PBEsol gives NaLaHf₂O₆ [I-42m] a hole conductivity effective mass (directional harmonic mean) of 1.141 m0. PBEsol predicts that GeSnO₃ [I4/m] (at a pressure of 0.5 GPa) has a hole conductivity effective mass (directional harmonic mean) of 3.734 m0. PBE gives Sr₂TiSnO₆ [I4/m] ([001] axis strained uniaxially by +3%) (remark: doubtful) a hole conductivity effective mass (directional harmonic mean) of 1.633 m0. PBE+D3(BJ) gives PbZnO₂ [P4/nmm] ((001) in-plane biaxial strain of +2%) (remark: doubtful) a hole conductivity effective mass (directional harmonic mean) of 0.755 m0. r2SCAN gives Ag₂SnBr₆ [Fm-3m] (remark: doubtful) a hole conductivity effective mass (directional harmonic mean) of 1.062 m0. r2SCAN predicts that YScAlN3 [P3m1] has a hole conductivity effective mass (directional harmonic mean) of 0.440 m0. revPBE gives YSc2AlN4 [I-4m2] a hole conductivity effective mass (directional harmonic mean) of 0.341 m0. SCAN predicts that Y₂Sc₃GaN₆ [Cm] has a hole conductivity effective mass (directional harmonic mean) of 0.548 m0. vdW-DF2 gives Ba₃Ti₂SnO₉ [Pmm2] (remark: doubtful) a hole conductivity effective mass (directional harmonic mean) of 1.401 m0. PBE+D3(BJ) predicts that GaS (gallium(II) sulfide) [R-3m] ((0001) in-plane biaxial strain of -2.4%) has a hole conductivity effective mass (directional harmonic mean) of 0.415 m0, a strain-induced change in total energy of 11.33 meV/atom and a mean in-plane stress σ_∥ (positive = tensile) of -3.445 GPa. r2SCAN predicts that HfTiO₄ (hafnium titanate) [Pmn2₁] has a hole conductivity effective mass (directional harmonic mean) of 2.024 m0. BLYP+D3 gives Al₂InGaO₆ [R3] (remark: doubtful) a hole conductivity effective mass (directional harmonic mean) of 2.272 m0. PBEsol gives In₂Ga₂AlP₅ [Cm] ((010) in-plane biaxial strain of +1%) a hole conductivity effective mass (directional harmonic mean) of 0.211 m0, a strain-induced change in total energy of 2.078 meV/atom and a mean in-plane stress σ_∥ (positive = tensile) of 1.563 GPa. PBE predicts that Al4PAs2Sb [R3m] has a hole conductivity effective mass (directional harmonic mean) of 0.259 m0. PBEsol predicts that W₃MoO₁₂ [I4mm] (-2.4% [110] uniaxial strain, lateral dimensions fixed) (remark: doubtful) has a hole conductivity effective mass (directional harmonic mean) of 1.600 m0. PBEsol predicts that YScInN3 [P3m1] (remark: doubtful) has a hole conductivity effective mass (directional harmonic mean) of 0.427 m0. r2SCAN predicts that Na₂TaNbO₆ [R3] ((0001) in-plane biaxial strain of +1.5%) (remark: doubtful) has a hole conductivity effective mass (directional harmonic mean) of 2.836 m0. r2SCAN predicts that SrPbTi₂O₆ [P4/mmm] (at the lattice parameters of SrPbSn₂O₆) (remark: doubtful) has a hole conductivity effective mass (directional harmonic mean) of 1.569 m0. PBE predicts that Ag₆BiSbSe₆ [R3] ([11-20], [1-100] shear strain component = +3%) has a hole conductivity effective mass (directional harmonic mean) of 0.475 m0, a strain-induced change in total energy of 0.832 meV/atom and a shear stress τ of 0.347 GPa. PBE predicts that an isolated sheet of InSe (indium monoselenide) (biaxially strained in plane by +1.5%) has a hole conductivity effective mass (directional harmonic mean) of 2.836 m0, a strain-induced change in total energy of 3.052 meV/atom and a mean in-plane stress (σ_xx + σ_yy)/2 (negative in compression) of 0.873 N/m. PBEsol predicts that Sc₄In₃YN₈ [Pm] ((001) in-plane biaxial strain of -1.6%) has a hole conductivity effective mass (directional harmonic mean) of 0.591 m0, a strain-induced change in total energy of 8.832 meV/atom and a mean in-plane stress σ_∥ (positive = tensile) of -7.254 GPa. PBE predicts that Lu2HgS4 [Fd-3m] has a hole conductivity effective mass (directional harmonic mean) of 0.245 m0, a polycrystalline shear modulus in the Voigt-Reuss-Hill approximation of 23.53 GPa, a Young's modulus E in the Hill approximation of 62.87 GPa, an elastic stiffness coefficient c11 of 85.07 GPa and an elastic stiffness coefficient c12 of 53.37 GPa. PBEsol gives willemite-II silicon nitride ([111] axis strained uniaxially by -1.5%) (remark: doubtful) a hole conductivity effective mass (directional harmonic mean) of 1.253 m0. PBE gives Sr₂PbTiO₆ [P4mm] (+1% [100] uniaxial strain, lateral dimensions fixed) a hole conductivity effective mass (directional harmonic mean) of 1.561 m0. optB88-vdW predicts that CaTi₂GeO₆ [Fm-3m] (at a pressure of 3 GPa) (remark: doubtful) has a hole conductivity effective mass (directional harmonic mean) of 1.270 m0. vdW-DF gives PbZrO3 [Amm2] a hole conductivity effective mass (directional harmonic mean) of 0.646 m0. PBE+D3(BJ) gives Ga2TeSe [P-6m2] (-1% biaxial strain in the (0001) plane) a hole conductivity effective mass (directional harmonic mean) of 0.135 m0, a strain-induced change in total energy of 1.847 meV/atom and a mean in-plane stress σ_∥ (positive = tensile) of -1.000 GPa. r2SCAN predicts that ZnCd₂F₂Br₄ [P4/mmm] (remark: doubtful) has a hole conductivity effective mass (directional harmonic mean) of 1.228 m0. LDA predicts that Hf₄S₇Se [Pm] has a hole conductivity effective mass (directional harmonic mean) of 0.303 m0. PBEsol predicts that K₂AuAs [Cmcm] ((001) in-plane biaxial strain of +2%) has a hole conductivity effective mass (directional harmonic mean) of 1.426 m0, a strain-induced change in total energy of 3.205 meV/atom and a mean in-plane stress σ_∥ (positive = tensile) of 0.885 GPa. rev-vdW-DF2 gives W₄S₃Se₄Te [Cm] ([010] axis strained uniaxially by +1.6%) a hole conductivity effective mass (directional harmonic mean) of 0.882 m0, a strain-induced change in total energy of 2.854 meV/atom and an applied uniaxial stress (σ > 0 for tension) of 2.840 GPa. optB88-vdW gives rhombohedral aluminum fluoride (at the lattice parameters of GaF₃) (remark: doubtful) a hole conductivity effective mass (directional harmonic mean) of 5.789 m0.